With vdW-DF2, we obtain for H5PCl2 [Imm2] a wavenumber of the lowest-lying optical phonon at the Brillouin zone centre (negative if imaginary) of 39.57 cm⁻¹.
Calculations on TaRu3O8 [C2/m] (at 5 GPa) with LDA yield an average volume per atom of 10 Å³/atom.
Calculations on Cu2ZnY2S5 [Cm] with MACE-MPA-0+D3(BJ) (machine-learned potential) yield an enthalpy of formation of -1.2 eV atom⁻¹.
With PBEsol, we obtain for Al3Cu10Ni [P3m1, trigonal] (at 16 GPa) an average volume per atom of 11 Å³/atom.